Computed values

ordered K<sub>0.5</sub>NaRb<sub>0.5</sub>AgBi [Pm] was studied in DFT (PBEsol) (remark: doubtful), where its mean electronic relative permittivity equals 11.15 and its long-wavelength refractive index (mean over directions) equals 3.339.
Within r²SCAN+D3(BJ), CaMg2In2N4 [Cm] (remark: doubtful) is found to have a mean electronic relative permittivity of 6.761 and a long-wavelength refractive index (mean over directions) of 2.600.
Li1 O1 [P4<sub>2</sub>/mnm] (6 GPa) was studied in DFT (PBEsol), where its mean electronic relative permittivity equals 2.709, its long-wavelength refractive index (mean over directions) equals 1.646 and its birefringence (extraordinary less ordinary index) equals -0.157.
Within r²SCAN+D3(BJ), cotunnite HfO2 [Pnma] is found to have a mean electronic relative permittivity of 5.317 and a long-wavelength refractive index (mean over directions) of 2.306. Experimentally, HfO2 (phase not stated) has an electronic permittivity of 4 (refractive index squared) and a refractive index of 1.95 (infrared).
Within r²SCAN+D3(BJ), ordered ScTa<sub>0.5</sub>Nb<sub>0.5</sub>O<sub>4</sub> [P2] is found to have a mean electronic relative permittivity of 4.827 and a long-wavelength refractive index (mean over directions) of 2.197.
Within DFT (r2SCAN), Cd2 Mg1 O3 [Cc] (remark: doubtful) is found to have a mean electronic relative permittivity of 4.457 and a long-wavelength refractive index (mean over directions) of 2.111.
In1 Pt1 Ta1 [F-43m] was studied in DFT (PBEsol) (remark: doubtful), where its mean electronic relative permittivity equals 21.60 and its long-wavelength refractive index (mean over directions) equals 4.647.
Within DFT (PBEsol), ordered BaGa<sub>2</sub>Te<sub>1.5</sub>Se<sub>2.5</sub> [Pm] (remark: doubtful) is found to have a mean electronic relative permittivity of 7.340 and a long-wavelength refractive index (mean over directions) of 2.709.
Within AK13, Ag2 Cl6 Sn1 Sr1 [R3] is found to have a mean electronic relative permittivity of 3.111, a long-wavelength refractive index (mean over directions) of 1.764 and a birefringence (extraordinary less ordinary index) of -0.034.
Within r²SCAN+D3(BJ)-ATM, Ge1 Se2 [I-42d] (-3% (110) biaxial strain) is found to have a mean electronic relative permittivity of 6.688 and a long-wavelength refractive index (mean over directions) of 2.586. When unstrained Ge1 Se2 (phase not stated) is measured, the refractive index is 2.65 (at 589 nm, least principal value).
Cd1 I4 Li1 Na1 [P2/m] was studied in DFT (r2SCAN), where its mean electronic relative permittivity equals 3.862 and its long-wavelength refractive index (mean over directions) equals 1.965.
Br2 Ga1 I1 [P6<sub>3</sub>/mmc] (-1% (11-20) biaxial strain) was studied in DFT (PBEsol) (remark: doubtful), where its mean electronic relative permittivity equals 5.395 and its long-wavelength refractive index (mean over directions) equals 2.323.
Cs1 Sc1 Se2 [C2/c] was studied in DFT (PBEsol), where its mean electronic relative permittivity equals 4.136 and its long-wavelength refractive index (mean over directions) equals 2.034.
Within EV93, ordered K<sub>0.5</sub>Na<sub>0.5</sub>TlO [Cm] is found to have a mean electronic relative permittivity of 4.963 and a long-wavelength refractive index (mean over directions) of 2.228.
zinc-blende CdS was studied in PBEsol+D4 (remark: doubtful), where its mean electronic relative permittivity equals 6.394 and its long-wavelength refractive index (mean over directions) equals 2.529. In the lab, CdS (F-43m) shows an electronic permittivity of 5.27 (zincblende) and a refractive index of 2.5 (hawleyite, at 589 nm).
Within SOGGA, LiScAlBiO6 [R3] (-1.5% uniaxial strain along [1-100]) is found to have a mean electronic relative permittivity of 5.168 and a long-wavelength refractive index (mean over directions) of 2.273.
Within DFT (r2SCAN), Ac1 Ag2 Sc1 Se4 [P2/m] is found to have a mean electronic relative permittivity of 8.453 and a long-wavelength refractive index (mean over directions) of 2.907.
CdPb2SSe2 [Cmc21] was studied in DFT (r2SCAN), where its mean electronic relative permittivity equals 10.77 and its long-wavelength refractive index (mean over directions) equals 3.282.
Ba3 O9 W2 [R-3m] was studied in DFT (PBEsol), where its mean electronic relative permittivity equals 4.982, its long-wavelength refractive index (mean over directions) equals 2.232 and its birefringence (extraordinary less ordinary index) equals -0.141.
ordered K<sub>0.5</sub>Rb<sub>0.5</sub>LiTe [P4mm] was studied in DFT (r2SCAN), where its mean electronic relative permittivity equals 4.093, its long-wavelength refractive index (mean over directions) equals 2.023 and its birefringence (extraordinary less ordinary index) equals -0.069.
Ba2Bi2O2Te3 [C2/m] was studied in r²SCAN+D3(BJ), where its mean electronic relative permittivity equals 10.21 and its long-wavelength refractive index (mean over directions) equals 3.195.
Within r²SCAN+D3(BJ), Au2 Cu1 Fr1 Te2 [C2/m] (remark: doubtful) is found to have a mean electronic relative permittivity of 7.143 and a long-wavelength refractive index (mean over directions) of 2.673.
Within r²SCAN+D3(BJ)-ATM, Na2Ti2O5 [C2/m] is found to have a mean electronic relative permittivity of 3.442 and a long-wavelength refractive index (mean over directions) of 1.855.
NaBrCl2 [P63/mmc] was studied in PBEsol+D4, where its mean electronic relative permittivity equals 3.302, its long-wavelength refractive index (mean over directions) equals 1.817 and its birefringence (extraordinary less ordinary index) equals 0.795.